At the GGA-PBE level, Bi on the Sn site in tetragonal SnSe$_2$ (space group #141) (site fraction 1/8) shows an a of 7.848 Å, a lattice parameter c of 11.14 Å, a doped-site bond distance d$_{avg}$, averaged over the 6 nearest neighbours of 2.907 Å and a per-atom volume change ΔV/V$_0$ of 1.302 %.
At the HSE06 hybrid DFT level, As on the O site (next to 6 Mg) in tetragonal Mg$_6$CdZnO$_8$ (space group #123) (site fraction 1/16) shows a calculated largest gap near E$_F$ of 1.550 eV, a calculated energy of the lowest unoccupied state relative to the highest occupied state of 0.000 eV, a cell spin magnetic moment of 1 Bohr magnetons and a highest spin magnetic moment among all atomic sites of 0.368 Bohr magnetons.
According to GGA-PBEsol, trigonal NaLi$_5$ (space group #164) has a crystal density of 0.702 g/cm3, an avg. NN distance r$_{NN}$ of 2.994 Å, an a of 5.033 Å, a lattice parameter c of 6.225 Å, an average distance d$_{avg}$ from Li to the 8 nearest atoms of 3.087 Å and an average distance d$_{avg}$ from Na to the 8 nearest atoms of 3.124 Å.
At the GGA-PBE level, a substitutional W atom in hcp Re (site fraction 1/36) shows a density of states N(E) averaged over approximately E$_F$ ± 0.4 eV of 0.840 states/eV per atom.